Simulation summary

[r2SCAN with HSE06 band edges] film of ZrSi on Si(001), with segregated Te (remark: this method failed its lab check): Schottky barrier height for electrons = 0.37 eV, Schottky barrier height for holes = 0.75 eV
[DFT (r2SCAN)] Pt_Ti at the Ti3SiC2(0001)/4H-SiC(0001) interface, 3.05×10¹⁴ cm⁻² (remark: an idealized interface; this method failed its lab check on Si and Ge): energy with respect to the main interfacial site when replacing titanium in the first atomic layer of Ti3SiC2 = 0.00 eV, energy at the Ti site in bulk Ti3SiC2 relative to the main interface site = -0.29 eV
[DFT (r2SCAN)] ZrO2 with a crystalline Hf3Ta metal gate, with 4.5 O/nm² at the interface (remark: a learned potential made the glass; this method failed its lab check): effective work function (EWF) = 3.528 eV
[r2SCAN with HSE06 band edges] film of NbB on Ge(110) (remark: this method failed its lab check): Schottky barrier height for electrons = 0.37 eV, Schottky barrier height for holes = 0.28 eV
[r2SCAN+rVV10 with HSE06 band edges] F-43m InAs(100) on I4/mcm RbN3(001): VBO (InAs − RbN3) = 1.55 eV, CBO (InAs − RbN3) = -3.72 eV
[r2SCAN with HSE06 band edges] film of W2B on AlGaSb2(001) (remark: this method failed its lab check): Schottky barrier height for electrons = 0.48 eV, Schottky barrier height for holes = 0.37 eV
[a dielectric-dependent hybrid + SOC] Ca0.5Pb0.5Sn0.75Ge0.25O3/LaAlO3 heterojunction, strained to NdGaO3 (001): VBO (Ca0.5Pb0.5Sn0.75Ge0.25O3 − LaAlO3) = 0.932 eV, computed energy gap of Ca0.5Pb0.5Sn0.75Ge0.25O3 = 3.126 eV, computed energy gap of LaAlO3 = 5.436 eV
[r2SCAN+rVV10 with HSE06 band edges] VTc(100) deposited on TiO2(100) [P42/mnm] (remark: this method failed a lab check: a barrier's change between two metals on one substrate): Schottky barrier height for electrons = 0.48 eV, Schottky barrier height for holes = 2.89 eV
[r2SCAN+rVV10 with HSE06 band edges] NaInSe2(01-12) on BaCu2S2(101): VBO (NaInSe2 − BaCu2S2) = -1.29 eV, CBO (NaInSe2 − BaCu2S2) = -1.54 eV
[DFT (r2SCAN)] film of ZrPt3 on AlSb(110): interfacial energy = 0.49 J m⁻²
[r2SCAN+rVV10] I4/mmm La2BiO2(101) on Fm-3m PbS(111) (remark: this method failed a lab check: work of separation): work of separation = 0.88 J m⁻²
[r2SCAN+rVV10 with HSE06 band edges] Nb5Te4(110) deposited on AgGaTe2(110) (remark: this method failed a lab check: a barrier's change between two metals on one substrate): Schottky barrier height for electrons = 1.00 eV, Schottky barrier height for holes = 0.06 eV